DFT results

## LaIr4B4 (P4_2/n), Ir-193 Moessbauer spectrometry
r²SCAN results
chemical isomer shift of Ir relative to iridium metal: 0.09 mm/s

## La2PtZn3 (Pmm2)
r²SCAN results
optical reflectivity R at 450 nm: 49 %
optical reflectivity R at 550 nm: 56 %
optical reflectivity R at 633 nm: 67 %
optical reflectivity R at 650 nm: 68 %

## K2CuCoCl6 (P-1)
r2SCAN+U results
n(Cl 3p) per atom summed over filled states: 5.6
normalized first moment of the occupied Cl 3p projected density of states about the VBM: -1.82 eV

## Th2Ni17-type Gd2Zn17
r²SCAN results
net magnetic moment μ: 0.0 Bohr magnetons per atom